DFT results

hexagonal tantalum disilicide (space group P6222, #180), W_i | PBEsol on r2SCAN geometries (remark: not checked against measurements) | solution energy (against bulk W): 5.71 eV
H2* → 2 H* on CH2CHCH2-precovered Ir(111) (1.9 CH2CHCH2/nm²), 1.03 nm² cell | r2SCAN+rVV10//rev-vdW-DF2 (remark: not checked against measurements) | reaction energy (each species adsorbed separately): -1.02 eV
β-Si3N4(0001) with 6.0 NH2 and 6.0 NH per nm², etch step (*N)2TiF2 + H2O(g) → (*N)TiF2(OH) + *NH (H2O breaking the Ti-N back bond; once the site has reacted with 1 HF; Ti in place of the reacting Si atom; the site also has a dative bond to *NH2), 1.50 nm² cell | RPBE//r2SCAN+rVV10 (remark: not checked against measurements; other bonds change too) | reaction energy (from the separated reactants to the product, at the best site found): -0.83 eV
zinc-blende silicon carbide, Gd_C | HSE06 | distance from the Gd atom to its nearest neighbour, C (charge +1): 2.46 Å | displacement of the Gd atom from the lattice site (charge +1): 0.90 Å | distance from the Gd atom to its nearest neighbour, C (charge 0): 2.46 Å | displacement of the Gd atom from the lattice site (charge 0): 0.88 Å
a-InGaZnO4 (low density, 5.24 g/cc), O atom (bonded to 2 Ga and 1 Zn at 1.81 to 2.05 Å), defect-free, quenched sample 3 | r2SCAN (remark: such values missed their lab check; a learned potential made the glass) | quadrupole coupling C_Q of ¹⁷O: 5.48 MHz | field-gradient asymmetry η: 0.46
Cp adsorbed on Si-terminated tetragonal MoSi2(112) | optB88-vdW//rev-vdW-DF2 (remark: the same calculation in rev-vdW-DF2 missed its lab check; the surface itself rearranges) | formation energy (against CH4(g) and H2(g)): 4.89 eV
electron-impact dissociative attachment of SiH3(NH2) gas forming SiH2(NH2) and H⁻ | PBE0-D3(BJ)//ωB97X-D3(BJ) (remark: not checked against measurements) | thermochemical threshold energy at 0 K: 3.05 eV
SiO2 on Si(001) under 1.5% biaxial tension, O dangling bond (backed by one Si) (charge -1; 5.5 Å into the amorphous SiO2 from the interface; nearest its centre are O at 0.0 Å, Si at 1.5 Å and O at 2.7 Å) in a stack | PBEsol on HSE06 geometries (remark: atoms' shifts narrowly missed their lab check; one small model of the interface) | initial-state O 1s binding-energy shift caused by the defect (one atom 3.0 Å from the defect's centre, the lower in value of 2 sorts there): -1.10 eV | initial-state O 1s binding-energy shift caused by the defect (one atom 3.0 Å from the defect's centre, the higher in value of 2 sorts there): -0.88 eV | initial-state Si 2p binding-energy shift caused by the defect (one atom 3.3 Å from the defect's centre, the lower in value of 2 sorts there): -1.07 eV | initial-state Si 2p binding-energy shift caused by the defect (one atom 3.3 Å from the defect's centre, the higher in value of 2 sorts there): -0.85 eV | initial-state Si 2p binding-energy shift caused by the defect (one atom 3.4 Å from the defect's centre): -1.05 eV | initial-state O 1s binding-energy shift caused by the defect (one atom 3.6 Å from the defect's centre): -0.79 eV
Zr3Hg (space group Pm-3n), r2SCAN structure | LAK | product ρλ of resistivity and mean free path (constant mean free path): 16.8 ×10⁻¹⁶ Ω m²
YF3(010) surface, reaction Y(NMe2)3* → Y vacancy + Y(NMe2)3(g) at a top Y atom (originally bonded to 8 F), 1.66 nm² cell | HSE06-D3(BJ)//r2SCAN+rVV10 (remark: not checked against measurements; a state may be metastable) | desorption energy of the etch product: 4.04 eV
loss of one Cl from adsorbed cyclopentadienyltitanium trichloride to AlH(CH3)2* producing CpTiCl2* and AlH(CH3)2Cl* on Al-terminated γ-TiAl(110) | harmonic transition-state theory on RPBE//rev-vdW-DF2 (remark: a bond is so stretched that an adsorbate may be little more than its pieces; may include the slab's own magnetism; DFT didn't follow the whole path) | log10 of the backward rate constant in s⁻¹ (300 °C, per site at unit coverages): 3.6
C-type yttrium oxide, Vac_O-Vac_O, charge -1, spin 1/2, about C2 symmetry, nucleus: Y with 4 O at 2.31 to 2.34 Å, with the most spin | HSE06 | net spin on the atom (in its Voronoi cell): 0.325 electrons | net s spin on the atom (in its PAW sphere): 0.006 electrons | net p spin on the atom (in its PAW sphere): 0.054 electrons | net d spin on the atom (in its PAW sphere): 0.134 electrons | net f spin on the atom (in its PAW sphere): 0.001 electrons
gaseous C6HF4 (SMILES Fc1[c]c(F)c(F)cc1F) | ωB97M-V//ωB97X-D3(BJ) (remark: not checked against measurements) | adiabatic electron affinity: 3.02 eV
face-centred cubic aluminum (100) with 15.7 × 10¹⁸ oxygen atoms per m², deposited randomly and annealed, mean of 2 samples, 128 Å² surface cell | r2SCAN + Boltzmann transport (remark: this method missed its lab check) | diffuseness 1 - p of electron scattering (share of drift momentum lost, 0 if specular): 0.622 | added resistivity times thickness per surface of a thick film: 7.03 μΩ cm nm
CoSi (space group P213), slip by [100] on (001), between atomic planes 1.28 Å apart | r2SCAN (remark: not checked against measurements; a lower, probably false magnetic state was set aside; this method probably overstates the magnetism) | unstable stacking fault energy (also relaxed sideways): 1956 mJ/m² | fraction of the slip at the energy's maximum (also relaxed sideways): 0.25
cubic PtAg3 (space group Pm-3m, #221) | RPBE | lattice constant a: 4.138 Å
silicon-I, Au_Si, charge -1 | HSE06 (remark: rough, as its electronic state depends on the k-points) | distance from Au to Si (the 4 nearest Si): 2.39 Å
tetragonal (P42/nmc) phase of HfO2 doped with Ca on 3.12% of cation sites, with 1.56% of the O sites vacant for charge compensation, clamped to the polar phase's (001) plane at -2% biaxial strain, in its own lowest orientation, one quasi-random Hf31CaO63 cell | r2SCAN (remark: the same calculation in r2SCAN+rVV10 missed its lab check) | energy relative to the polar Pca21 film: 60.7 meV per formula unit
amorphous In-Zn mixed oxide with a molar In-to-Zn ratio of 1:5, O atom (bonded to 1 In and 3 Zn; 2.59 Å from the defect) at an O vacancy holding two H (charge 0; as two H on metals; the missing O was bonded to 1 In and 3 Zn; nearest metals Zn at 2.0 Å, Zn at 2.1 Å, In at 2.4 Å, Zn at 2.6 Å and Zn at 2.6 Å) | r2SCAN (remark: not checked against measurements; a learned potential made the glass; with the core hole its sign may differ) | initial-state O 1s binding-energy shift (relative to its element's mean in the defect-free film): 0.28 eV | initial-state O 1s binding-energy shift (relative to the same atom without the defect): 0.20 eV
aqueous cleavage of the Si-Br bond of Si(SiH3)3-Br (a cluster model of silicon after a halogen's etch) by HO2⁻ (keeping its O-O bond), 3 further explicit waters, etchant at 1 mol/L, associative path | ωB97M-V/C-PCM//B3LYP-D4 (remark: this method missed its lab check; the change with temperature is unreliable; rough, as its top isn't a saddle) | log10 of the Eyring rate per bond in s⁻¹ (80 °C, 1 mol/L of etchant): 7.4
[ReOF5(H2O)] in aqueous solution, pentagonal bipyramidal, singlet | ωB97M-V/SMD//B3LYP-D4 with 12 explicit outer waters (remark: a species often fell apart among outer waters) | total intrinsic atomic orbital charge on the outer waters: 0.26 e
aqueous cleavage of the Si-Si bond of SiH(OH)-SiH2 in the ring SiH(OH)(SiH2)3 (a cluster model of amorphous silicon) by OH⁻, 3 further explicit waters, etchant at 1 mol/L, an alternative to the lowest path found, direct path with no adduct | DLPNO-CCSD(T)/CBS//B3LYP-D4 plus ωB97M-V/SMD solvation (remark: this method missed its lab check) | Gibbs energy barrier at 25 °C (largest rise from the reactants or any minimum reached first): 70.9 kJ/mol
bcc W(110)/F (7 at./nm²)/fcc Cu(111) stack, listed from the bottom up, matched at 14:18 surface cells, strained by up to 1.3%, each crystal's close-packed rows turned from the last one's by 6° | RPBE (remark: the same calculation in r2SCAN missed its lab check; an idealized interface; the parted faces rebuild; a lower structure may exist) | work of separation (at the weakest cut): 1.11 J/m²
Si0.5Ge0.5(100)-(2×1), with one Cl on each dimer atom, etch step (*Ge)(*GeCl)(*Si)SiCl + HCl(g) → (*GeCl)(*Si)SiCl2 + *GeH (HCl breaking the Si-Ge back bond), 1.22 nm² cell | rev-vdW-DF2//r2SCAN+rVV10 (remark: not checked against measurements; one random arrangement of the alloy) | adsorption energy before reaction (negative if bound): -0.15 eV | reaction energy (from the separated reactants to the product): 0.27 eV